- CoO(OH) (Pmn2_1): PBE0 net magnetic moment μ 0.00 μ_B/atom
- BaZnGe2Se6 (P1): r2SCAN+rVV10 mean atomic volume 26.4 Å3/atom
- LaCuBr4 (I41/amd), no spin: r2SCAN+rVV10 volumetric mass density 4.59 g/cm3, crystal binding energy relative to isolated atoms 3.94 eV per atom
- P2S8 (C2/c): r2SCAN+D4 volumetric mass density 2.07 g/cm3, decomposition energy (negative if stable) 98 meV per atom